We ran HSE06 ΔSCF on r²SCAN geometries on an In atom (neighbours O at 2.03, 2.13, 2.17 and 2.22 Å; H at 1.78 Å; nearest metal Zn at 3.02 Å; 1.78 Å from the defect) at an O vacancy holding two H (charge +2; as one H on metal and a hydroxyl; the missing O was bonded to 3 In; nearest metals In at 2.0 Å, In at 2.1 Å, In at 2.3 Å, Zn at 3.1 Å and In at 3.2 Å) in amorphous InGaZnO₄ (a-InGaZnO₄) (remark: not checked against measurements; a learned potential made the glass; without the cell's charged background, about 0.2 eV higher per unit of positive charge) and found that its In 3d core-level binding energy shift relative to the In average in the defect-free film is 0.00 eV.
We ran RPBE ΔSCF on r²SCAN+rVV10 geometries on a surface Mo atom (bonded to H and 10 Mo; level with the adsorbate-free surface's top heavy atom; one of 3 alike) beside the adsorbed product of the step OMe* → H2C=O* + H* (earlier: OMe is adsorbed alone) on Mo(110) (clean surface) (coverage = 0.89/nm2) (remark: the product may have lower forms) and found that its Mo 3d5/2 BE (vs. EF, one-point calibration to experiment) is 227.71 eV and its EB(Mo 3d5/2) − EB(substrate Mo 3d5/2) is -0.19 eV.
When the reaction Si2H6* + Br* → SiH3SiH2* + HBr* on Si-terminated hexagonal MoSi2(10-11) is calculated with r²SCAN+rVV10//rev-vdW-DF2 (remark: not checked against measurements; the surface itself rearranges; a bond is so stretched that an adsorbate may be little more than its pieces), the ΔE_rxn (species adsorbed separately) is 0.42 eV.
We ran ωB97M-V//ωB97X-D3(BJ) on the gas-phase dissociative ionization e⁻ + ZnFI → ZnI + F⁺ + 2 e⁻ (remark: not checked against measurements) and found that its thermodynamic energy threshold E_thr at 0 K is 22.52 eV.
When an O atom (bonded to 4 In at 2.14 to 2.31 Å) in amorphous In₂O₃ (a-In₂O₃) (non-defective cell, melt-quench realization 3) is calculated with HSE06 on r²SCAN geometries (remark: such values missed their lab check; a learned potential made the glass), the oxygen-17 quadrupolar coupling C_Q is 5.80 MHz.
When the gas-phase dissociation POF2 → POF + F is calculated with ωB97M-V//ωB97X-D3(BJ) (remark: not checked against measurements), the energy required to break the bond at T = 0 K is 3.09 eV.
When the O atom (of those within 4 Å) whose 1s level changes most at an O vacancy holding one H (charge +1) in amorphous In-Ga mixed oxide with a molar In-to-Ga ratio of 1:2 is calculated with HSE06 on r²SCAN geometries (remark: such values missed their lab check; a learned potential made the glass; some sites include a lasting rearrangement of the glass), the unsigned ¹⁷O QCC (C_Q), avg. of 6 sites is 5.63 MHz, the smallest absolute ¹⁷O quadrupole coupling constant C_Q among 6 sites is 3.30 MHz, the greatest magnitude of C_Q = e²qQ/h for ¹⁷O among 6 sites is 6.92 MHz and the standard deviation (1σ) of the magnitude of the ¹⁷O quadrupolar coupling constant C_Q over 6 sites is 1.25 MHz.
When Ruᵢ in diamond cubic silicon [Fd3̄m] (charge +1, spin 1/2, about D2d symmetry, nucleus: Si with 4 Si at 2.35 to 2.37 Å, 4.51 Å from the atom with the most spin, mean of 8 alike) is calculated with HSE06 hybrid DFT, the N↑ − N↓ in the atom's Voronoi cell is 0.002 electrons.